| crystal | symmetry | functional | remark | result |
|---|---|---|---|---|
| CdF6Fr2Ni | P63/mmc | r2SCAN+U | the magnetic order is undecided | maximum on-site magnetic moment 1.75 Bohr magnetons; magnetization 0.00 T; energy advantage of parallel spin alignment over the best alternative arrangement 0.0 meV per magnetic atom |
| ThMnAl2 | Cmcm | r2SCAN meta-GGA | - | maximum on-site magnetic moment 3.78 Bohr magnetons; magnetization 0.00 T; abs((N_↑ − N_↓)/(N_↑ + N_↓)) at EF 0.0 %; energy advantage of parallel spin alignment over the best alternative arrangement -123 meV per magnetic atom |